First-principles data

According to r²SCAN+D3(BJ)-ATM, the (110) surface of RbAlO2 [I-42d] (11.9 Å film) has an ionization energy of 4.91 eV. At the SevenNet-0 (machine-learned potential) level, a (110)-oriented surface of Bi2SeO6 [#68] (10.7 Å thick layer) shows a specific surface energy of 0.16 J m⁻².